We ran r2SCAN+rVV10 on HfScOx glass (Hf:Sc = 53:47) (remark: a learned potential made the glass) and found that its site-averaged Hf Born charge is 4.91 e, its site-averaged O Born charge is -2.48 e and its site-averaged Sc Born charge is 3.78 e. When amorphous Ta65Al27Ti8 oxide is calculated with r2SCAN+rVV10 (remark: a learned potential made the glass), the site-averaged Al Born charge is 3.23 e, the site-averaged O Born charge is -2.32 e, the site-averaged Ta Born charge is 5.85 e and the site-averaged Ti Born charge is 4.83 e. When amorphous Si40Al31Hf29 oxynitride with 39% N is calculated with r2SCAN+rVV10 (remark: a learned potential made the glass), the site-averaged Al Born charge is 2.85 e, the site-averaged Hf Born charge is 4.52 e, the site-averaged N Born charge is -2.51 e, the site-averaged O Born charge is -2.14 e and the site-averaged Si Born charge is 3.31 e. When Hf-La-Y-O-N glass (cation ratio Hf:La:Y = 70:23:7, N/(N+O) = 0.43) is calculated with r2SCAN+rVV10 (remark: a learned potential made the glass), the site-averaged Hf Born charge is 4.59 e, the site-averaged La Born charge is 4.29 e, the site-averaged N Born charge is -3.24 e, the site-averaged O Born charge is -2.72 e and the site-averaged Y Born charge is 3.84 e. We ran r2SCAN+rVV10 on Ge–As–Te–Se glass (32 at.% Ge, 20 at.% As, 20 at.% Te and 28 at.% Se) (remark: a learned potential made the glass) and found that its site-averaged As Born charge is 0.31 e, its site-averaged Ge Born charge is 2.02 e, its site-averaged Se Born charge is -1.76 e and its site-averaged Te Born charge is -1.17 e. When Ge–Te–Se glass (30 at.% Ge, 43 at.% Te and 27 at.% Se) is calculated with r2SCAN+rVV10 (remark: a learned potential made the glass), the site-averaged Ge Born charge is 2.25 e, the site-averaged Se Born charge is -1.57 e and the site-averaged Te Born charge is -0.59 e. When AlTiOx glass (Al:Ti = 78:22) is calculated with r2SCAN+rVV10 (remark: a learned potential made the glass), the site-averaged Al Born charge is 2.93 e, the site-averaged O Born charge is -2.00 e and the site-averaged Ti Born charge is 4.24 e. We ran r2SCAN+rVV10 on NbAlLaOx glass (Nb:Al:La = 37:35:28) (remark: a learned potential made the glass) and found that its site-averaged Al Born charge is 3.03 e, its site-averaged La Born charge is 4.30 e, its site-averaged Nb Born charge is 5.36 e and its site-averaged O Born charge is -2.27 e. When Si-B-Ca-O-N glass (cation ratio Si:B:Ca = 71:21:8, N/(N+O) = 0.2) is calculated with r2SCAN+rVV10 (remark: a learned potential made the glass), the site-averaged B Born charge is 2.10 e, the site-averaged Ca Born charge is 2.37 e, the site-averaged N Born charge is -1.98 e, the site-averaged O Born charge is -1.69 e and the site-averaged Si Born charge is 3.18 e. When AlSiTiOx glass (Al:Si:Ti = 79:16:5) is calculated with r2SCAN+rVV10 (remark: a learned potential made the glass), the site-averaged Al Born charge is 2.82 e, the site-averaged O Born charge is -1.83 e, the site-averaged Si Born charge is 3.22 e and the site-averaged Ti Born charge is 4.00 e. When amorphous Zn60Si20W20 oxide is calculated with r2SCAN+rVV10 (remark: a learned potential made the glass), the site-averaged O Born charge is -1.88 e, the site-averaged Si Born charge is 3.32 e, the site-averaged W Born charge is 5.03 e and the site-averaged Zn Born charge is 2.23 e. When HfTaOx glass (Hf:Ta = 59:41) is calculated with r2SCAN+rVV10 (remark: a learned potential made the glass), the site-averaged Hf Born charge is 5.15 e, the site-averaged O Born charge is -2.47 e and the site-averaged Ta Born charge is 5.92 e. When amorphous Si61Mg28Al11 oxide is calculated with r2SCAN+rVV10 (remark: a learned potential made the glass), the site-averaged Al Born charge is 2.70 e, the site-averaged Mg Born charge is 2.04 e, the site-averaged O Born charge is -1.67 e and the site-averaged Si Born charge is 3.13 e. When Hf-Al-O-N glass (cation ratio Hf:Al = 54:46, N/(N+O) = 0.5) is calculated with r2SCAN+rVV10 (remark: a learned potential made the glass), the site-averaged Al Born charge is 2.82 e, the site-averaged Hf Born charge is 4.63 e, the site-averaged N Born charge is -2.95 e and the site-averaged O Born charge is -2.44 e. When AlTiZrHfOx glass (Al:Ti:Zr:Hf = 29:27:25:19) is calculated with r2SCAN+rVV10 (remark: a learned potential made the glass), the site-averaged Al Born charge is 3.10 e, the site-averaged Hf Born charge is 4.98 e, the site-averaged O Born charge is -2.36 e, the site-averaged Ti Born charge is 4.62 e and the site-averaged Zr Born charge is 5.11 e. We ran r2SCAN+rVV10 on SiCaOx glass (Si:Ca = 80:20) (remark: a learned potential made the glass) and found that its site-averaged Ca Born charge is 2.31 e, its site-averaged O Born charge is -1.65 e and its site-averaged Si Born charge is 3.14 e. We ran r2SCAN+rVV10 on HfNbOx glass (Hf:Nb = 84:16) (remark: a learned potential made the glass) and found that its site-averaged Hf Born charge is 5.13 e, its site-averaged Nb Born charge is 5.90 e and its site-averaged O Born charge is -2.52 e. We ran r2SCAN+rVV10 on amorphous Si65Al30Ca5 oxynitride with 52% N (remark: a learned potential made the glass) and found that its site-averaged Al Born charge is 2.77 e, its site-averaged Ca Born charge is 2.50 e, its site-averaged N Born charge is -2.27 e, its site-averaged O Born charge is -1.93 e and its site-averaged Si Born charge is 3.18 e. When Si-Y-B-O-N glass (cation ratio Si:Y:B = 45:35:20, N/(N+O) = 0.2) is calculated with r2SCAN+rVV10 (remark: a learned potential made the glass), the site-averaged B Born charge is 2.13 e, the site-averaged N Born charge is -2.25 e, the site-averaged O Born charge is -1.94 e, the site-averaged Si Born charge is 3.20 e and the site-averaged Y Born charge is 3.66 e. We ran r2SCAN+rVV10 on HfYAlTiOx glass (Hf:Y:Al:Ti = 48:35:11:6) (remark: a learned potential made the glass) and found that its site-averaged Al Born charge is 2.96 e, its site-averaged Hf Born charge is 4.90 e, its site-averaged O Born charge is -2.44 e, its site-averaged Ti Born charge is 4.38 e and its site-averaged Y Born charge is 3.86 e. When AlYHfOx glass (Al:Y:Hf = 42:33:25) is calculated with r2SCAN+rVV10 (remark: a learned potential made the glass), the site-averaged Al Born charge is 2.81 e, the site-averaged Hf Born charge is 4.63 e, the site-averaged O Born charge is -2.20 e and the site-averaged Y Born charge is 3.74 e. We ran r2SCAN+rVV10 on YTaTiScOx glass (Y:Ta:Ti:Sc = 45:24:22:9) (remark: a learned potential made the glass) and found that its site-averaged O Born charge is -2.45 e, its site-averaged Sc Born charge is 3.88 e, its site-averaged Ta Born charge is 5.82 e, its site-averaged Ti Born charge is 4.51 e and its site-averaged Y Born charge is 3.98 e. When SiAlZrOx glass (Si:Al:Zr = 45:41:14) is calculated with r2SCAN+rVV10 (remark: a learned potential made the glass), the site-averaged Al Born charge is 2.79 e, the site-averaged O Born charge is -1.80 e, the site-averaged Si Born charge is 3.25 e and the site-averaged Zr Born charge is 4.49 e. When TiGaOx glass (Ti:Ga = 52:48) is calculated with r2SCAN+rVV10 (remark: a learned potential made the glass), the site-averaged Ga Born charge is 3.28 e, the site-averaged O Born charge is -2.30 e and the site-averaged Ti Born charge is 4.77 e.